First-principles data

| compound | case | functional | remark | result |
|---|---|---|---|---|
| Si(100)-2×1 saturated with one OH and one H per dimer (OH groups aligned on one side of the row) | band of the O-H stretch of OH bonded to Si (one mode per cell) at the reacting site after the step O-H* + MoO2Cl2 → O-MoO2Cl* + HCl, in-plane cell area of 1.2 nm² | DFT-PBEsol | the product may have lower forms | ω_harm 3667 cm⁻¹ |
| low quartz (SiO2) | C replacing O adjacent to C replacing O, charge -1, C1 symmetry, local vibrational mode: the 2nd highest of 2, shared by the defect's C and C, in a phonon gap | HSE06 at r2SCAN's lattice | its lab check passed, but had no case like this | harmonic vibrational wavenumber 957 cm⁻¹ |